DFT results

compound, symmetry, case, functional, result
LiRhTiO4, No. 26, non-spin-polarized, r²SCAN, ΔEf -2.24 eV atom⁻¹
Ac2TcO4, I4/mmm, -, r2SCAN+rVV10, ΔEf -2.94 eV atom⁻¹
CaY2Se4, P2/m, -, HSEsol, calculated bandgap 1.85 eV
LaNi2In, No. 51, -, r²SCAN, G-modulus 28 GPa; elastic modulus (E) 76 GPa
LiCa2Zn, No. 123, -, r²SCAN, magnetic moment per atom 0.00 μB per atom
Na7NbSiSe8, P1, -, r²SCAN, magnetic moment per atom 0.00 μB per atom
FeCoSi, No. 194, -, r²SCAN, atomic volume 11.1 Å^3/atom
Ba2LaTaO6, R-3, -, HSE06, calculated bandgap 5.16 eV
Cs2HgF4, No. 139, -, G0W0 with spin-orbit coupling, calculated bandgap 4.79 eV
LiOH, No. 40, -, HSE06, magnetic moment per atom 0.00 μB per atom
orthorhombic LaYO3, Pnma, -, HSE06, calculated minimum direct band gap 6.36 eV; calculated density 6.04 g/cm³; formation energy with respect to competing phases 31 meV per atom
U4ZrC3, No. 166, -, r²SCAN, magnetic moment per atom 0.00 μB per atom
KMoO3, No. 221, compare: mixture, RPBE, RPBE equilibrium volume 12.62 Å^3/atom; RPBE formation energy -1.833 eV atom⁻¹; maximum local magnetic moment (RPBE) 0.00 μB
KSn2Cl5, I4/mcm, -, r2SCAN+rVV10, calculated density 3.50 g/cm³; formation energy with respect to competing phases -16 meV per atom; atomisation energy per atom 3.32 eV atom⁻¹
LiHfPtAl, No. 216, -, PBE, ΔEf -0.87 eV atom⁻¹
Li2LuYTe4, P-3m1, -, HSE06, calculated bandgap 1.52 eV